First-principles data

We ran HSE06 on NbSiCl8 in C2/m and found that its calculated least direct gap is 2.19 eV.
When Zr2PtCu in Fm-3m is calculated with r2SCAN, the formation energy is -0.57 eV per atom.
We ran r2SCAN on YCuOSe in P4/nmm and found that its volume is 16.4 Å³ per atom.
We ran HSE06 on tripotassium phosphide in P6$_3$/mmc and found that its calculated band gap is 0.84 eV.
When lithium caesium sulphate in P31c is calculated with r²SCAN0, the calculated least direct gap is 8.41 eV, the density is 3.48 g/cm³ and the energy above competing phases is 9 meV/atom.
When double perovskite AlH$_6$LiNa$_2$ is calculated with a fit to the RPA's screening (on r²SCAN's bands), the inverse range of the screening is 1.17 Å⁻¹.
We ran r²SCAN+U on F$_6$Hg$_2$Mn in P4$_2$/mnm and found that its net magnetic moment is 0.00 μB per atom.
When Hf4Al3 in P6/mmm (no spin) is calculated with r2SCAN, the density is 9.90 g/cm³, the cohesive energy is 5.62 eV/atom and the states at Fermi level is 0.331 per eV per atom. When Hf4Al3 (P6/mmm) is measured, the density is 9.844 g/cm³ (X-ray).
When ClIPd in P2$_1$/c is calculated with HSE06, the calculated least direct gap is 1.95 eV.
When Fe2GaMoO6 in R3 is calculated with HSE06, the calculated band gap is 1.14 eV.
When LiBaSF in P4/nmm is calculated with an optimally tuned hybrid with spin-orbit coupling, the calculated band gap is 5.69 eV.
We ran r²SCAN+rVV10 on LiScZr2Se6 in P-31m and found that its volume is 23.9 Å³ per atom.